DFT results

Cu5Ge (C2/m), (100) surface, 15.3 Å film; r²SCAN; E_vac − E_F: 4.17 eV
TaW(3 1 1) slab (Fd-3m), film 7.7 angstroms in thickness; HISS; E_vac − E_F: 4.07 eV
Nb2Ru (I4/mmm), (001) surface, 19.1 Å film; r²SCAN; E_vac − E_F: 4.09 eV
CsK2Au2, (100)-oriented film, with a thickness of about 10 Å, orientation given in the ordered crystal's own axes; HSE (remark: doubtful: this k-mesh is coarse for a metal); E_vac − E_F: 2.16 eV
Hf5TiRh4(1 0 1) slab (P4/mmm), film 9.6 angstroms in thickness; HSE; E_vac − E_F: 4.06 eV
Hf3TiP4, (11-20)-oriented film, film thickness ~7 Å; vdW-DF3-opt2; E_vac − E_F: 4.37 eV
Zr5Se4(0 0 1) slab (I4/m), film 5.4 angstroms in thickness; GGA-PBEsol; E_vac − E_F: 3.47 eV
TaNb7(1 0 0) slab (I4/mmm), film 4.6 angstroms in thickness; HSE; E_vac − E_F: 4.50 eV
Ti3MoRu2(1 1 0) slab (P4/mmm), film 8.7 angstroms in thickness; BEEF-vdW; E_vac − E_F: 4.57 eV
ZrTiTe4 (C2/m), nanosheet, layer count 1; rev-vdW-DF2 (remark: doubtful); E_vac − E_F: 5.02 eV
AuSn2Sb(10-10) slab (R-3m), film 7.3 angstroms in thickness; HSE; E_vac − E_F: 4.33 eV
SrNiO3(0 0 1) slab (Pnma), film 8.0 angstroms in thickness; HISS (remark: doubtful: this k-mesh is coarse for a metal); E_vac − E_F: 5.81 eV